Task: estimate the HSE06+D3 result for AlBrClI (space group P2$_{1}$/m).
Answer: average Al-site bond length (3 nearest neighbors) 2.249 Å